DFT results

r2SCAN+rVV10 run on SiMe3(OH) adsorbed on Si(100)-(2×1), with one H on each dimer atom, coverage 0.85 per nm², intact finished: smallest interatomic distance between non-bonded adsorbate H and surface H atoms = 2.04 Å, largest change in Si-O bond length on adsorption = 0.010 Å